Simulation summary

formula; space group; system; theory; remark; result
BaMgAuZn; R3m; (11-20) surface, 9.4 Å film; PBEsol; -; near-Fermi-level density of states (DOS, window half-width ≈ 0.2 eV) 0.639 states/eV per atom
(110)-oriented ordered Ba0.5Sr0.5Te surface; P4/mmm, #123; 6.8 Å thick; rev-vdW-DF2; -; VBM depth below vacuum 4.58 eV
(11-20)-oriented CaYRh4Sn2 surface; P-6m2, #187; 11.1 Å thick; PET-OMat-S (machine-learned potential); -; surface energy γ 1.11 J/m2
NbMo2N3; P6322, #182; -; HSE12; -; calculated electronic band gap 0.00 eV
Zr6AlC4; P21/m, #11; Pb atom occupying an Al lattice site (Pb_Al), 1/4 substitution; PBEsol; -; substitutional energy 0.17 eV
LiMgCl2Br; P21/m, #11; -; PBEsol; -; "polycrystalline shear modulus in the Voigt-Reuss-Hill approximation 11.25 GPa; aggregate Young's modulus Y (VRH) 28.42 GPa; VRH Poisson's ratio 0.263; polycrystalline longitudinal elastic wave velocity vl 3.568 km s⁻¹; polycrystalline shear wave velocity 2.024 km s⁻¹"
PbSn5Te6; C2/m; (010) surface, 20.1 Å film; r2SCAN; -; E_vac − E_CBM 4.27 eV
CdZn3O4; P21; neutral O vacancy (site 3 of 4), 32-atom cell, from the pure elements; PBEsol; -; formation enthalpy 2.67 eV
Sc8GeAs5; I-4, #82; Nb atom occupying a Sc lattice site (Nb_Sc) (site 2 of 2), 1/16 substitution; HSE06; -; substitutional energy 0.99 eV
HfSi2O6; C2/c, #15; -; PBEsol; -; static dielectric constant κ 7.4
ScIn4AlN6; P3m1; Ga substituting for In (site 3 of 4), 1 in 16; HISS; -; "calculated largest Eg near the Fermi energy 2.470 eV; calculated gap between the highest occupied and lowest unoccupied levels 2.470 eV"
BaZn2AlGe; I4mm, #107; neutral Ge-site vacancy (V_Ge), supercell of 25 atoms; r2SCAN+SOC; -; near-Fermi-level density of states (DOS, window half-width ≈ 0.4 eV) 0.328 states/eV per atom
(100)-oriented Hf2NiZnN surface; P4/nmm, #129; 13.6 Å thick; PBEsol; -; workfunction 3.84 eV
(001)-oriented FeCu8 surface; I4/mmm, #139; 5.3 Å thick; r2SCAN; not the ground state; workfunction 4.55 eV
In5Al2P7; P1, #1; Ge atom occupying an In lattice site (Ge_In) (site 2 of 5), 1/10 substitution; r2SCAN; -; substitutional energy 1.60 eV
Zn4SSe2Te; R3m; (11-20) surface, 10.0 Å film; r2SCAN+D3(BJ); -; E_vac − E_CBM 3.48 eV
MgTaRu2; Fm-3m, #225; Hf atom occupying a Ta lattice site (Hf_Ta), 25% Hf doping; AM05; doubtful: differences from other cells or methods may come from unequal k-meshes, smearings or other settings; near-Fermi-level density of states (DOS, window half-width ≈ 0.4 eV) 0.811 states/eV per atom
W3MoS2Se6; P3m1; Br substituting for S (next to 3 Mo), 25% Br; r2SCAN+D3(BJ); -; "lattice parameter along the a axis 3.271 Å; c-axis lattice parameter 26.05 Å; mean distance between the dopant and its 3 nearest neighbours 2.694 Å; relative change in volume per atom 1.384 %"
D022 NbPd3; I4/mmm; Sr substituting for Nb, 1 in 9; HSE06; -; substitutional energy 0.70 eV
Fr2AgBiCl6; Fm-3m, #225; Mg atom occupying a Bi lattice site (Mg_Bi), 1/4 substitution; r2SCAN+SOC; doubtful: a reported test of magnetic order or of stability may not show what is said of it; substitutional energy -2.23 eV
HfNbSn2S8; -; neutral Hf-on-Sn antisite (site 1 of 2) in a sheet, 36-atom cell; PBEsol; -; workfunction 5.71 eV
SnSi5; Cmc21, #36; Ga atom occupying a Si lattice site (Ga_Si) (site 2 of 5), 1/30 substitution; OFR2; doubtful: it includes the strain energy of another functional's geometry; substitutional energy 0.06 eV
O3-NaTiS2; R-3m; (11-20) surface, 13.9 Å film; r2SCAN; -; calculated electronic band gap 0.00 eV
MgSnZn2O4; Cm, #8; neutral Zn-site vacancy (V_Zn) (site 2 of 2), supercell of 32 atoms; HSE06; -; "calculated largest Eg near the Fermi energy 2.725 eV; calculated gap between the highest occupied and lowest unoccupied levels 2.725 eV"